1. In4As3P (P-43m), Se substituting for P, 1 in 4: DFT-PBE (remark: doubtful) substitution energy -0.5 eV
2. K2Se3 (#36): DFT-PBEsol (remark: doubtful) static permittivity 12
3. (0001) β-N4Si3 surface, 7.3-Å-thick slab: SCAN ionization energy 6.0 eV
4. zinc-blende AlAs (F-43m), (110) surface, 16.2 Å film: HSE06@PBE electron affinity 4.1 eV; vs experiment: AlAs (F-43m): electron affinity 3.5 eV (approximate value)
5. N3TaTiZr (#156), tantalum-site hafnium (Hf_Ta), on 1 of 4 sublattice sites: DFT-PBEsol density of states within about 0.4 eV of the Fermi level 0.368 states/eV per atom
6. (1 0 0) O4TiZr surface (#31), 7.8-Å-thick slab: DFT-PBEsol ionization energy 7.4 eV
7. Al2LiRh (#139), neutral rhodium-site vacancy (V_Rh), +2% biaxial (001) strain, 32-atom supercell, elemental reference states: PET-OMat-S (machine-learned potential) defect formation energy 2.9 eV
8. LaIn3 (Pm-3m), (111) surface, 11.1 Å film: DFT-PBE mean distance to the nearest neighbour 3.300 Å, distance between the film's outermost nuclei 8.285 Å, shortest distance between two atoms 3.204 Å
9. (11-20) AgAl3 surface (#187), 4.3-Å-thick slab: EAM (force field) surface energy 1.1 J/m2
10. BaSrPt2Sb6 (Amm2): DFT-PBE density of states within about 0.4 eV of the Fermi level 0.486 states/eV per atom, highest zone-centre vibration of the computed cell 148.6 cm⁻¹, energy of mixing from BaPtSb3 and SrPtSb3 in the I4mm structure 1.393 meV/atom
11. (10-10) InLaPt surface (#189), 13.2-Å-thick slab: DFT-PBEsol work function 2.9 eV
12. (11-20) MgTe2Zn surface (#156), 8.8-Å-thick slab: HSE06@PBE ionization energy 6.1 eV